Simulation summary

Formula  Symmetry  Case  Theory  Remark  Result
Sr2CN2O  No. 166  -  r2SCAN  -  calculated direct band gap 4.180 eV
Ta4Si2CN  P-3m1  -  HSE06  doubtful: the k-mesh, or the interpolation on it, may be too coarse  density of states N(E) averaged over approximately E_F ± 0.2 eV 0.241 states/eV per atom
LaCu2Al3  P6/mmm  -  PBEsol  -  ρλ figure of merit for basal-plane transport 15.44 10⁻¹⁶ Ω m²; c-axis resistivity–mean free path product 20.27 10⁻¹⁶ Ω m²; Poisson's ratio from the Hill-averaged bulk and shear moduli 0.248; polycrystalline longitudinal elastic wave velocity v_l 5.680 km/s; transverse sound velocity v_t of the polycrystalline aggregate 3.286 km/s; elastic-constant Debye temperature T_D 420.0 K
WVRh6  No. 187  -  r2SCAN  -  density ρ 12.87 g/cc; average nearest-neighbor distance 2.663 Å; lattice parameter a 5.427 Å; c-axis lattice parameter 4.311 Å; average distance from the V site to its 12 nearest neighbors 2.686 Å
MnTe5  P2/m  -  MS1  -  calculated bandgap energy 0.00 eV
MgZn4HgO6  No. 5  -  BEEF-vdW  -  average volume per atom 11.2 Å3/atom
Ca4CuAu3Ga2  No. 8  -  r2SCAN+D4+SOC  -  calculated bandgap energy 0.00 eV
CaAgSbO4  No. 82  on the lattice of CaAgAsO4  HSE06  -  calculated direct band gap 2.760 eV